According to DFT-PBE, the B3 AlP (110) surface (9.7-Å-thick slab) has an ionization energy of 5.72 eV.

At the DFT (LDA) level, the Hg2AsI (11-20) surface (space group R3m) (6.7-Å-thick slab) shows an ionization energy of 5.65 eV.

According to DFT-PBE, the Ga2AsBi (11-20) surface (space group R3m) (10.5-Å-thick slab) has an ionization energy of 4.33 eV.

According to rSCAN, the ordered In0.4Ga0.6P (11-20) surface (space group R3m) (7.9-Å-thick slab) has an ionization energy of 5.61 eV.